PET-MAD-S 1.6 (machine-learned potential) gives the (110) surface of NbWMo (I4mm) (11.2 Å film) a surface formation energy of 2.90 J/m^2. DFT-PBEsol gives the (110) surface of La4Ir2Rh (C2/m) (12.2 Å film) a density of electronic states g(E) within roughly 0.2 eV on either side of the Fermi level of 0.694 states/eV per atom.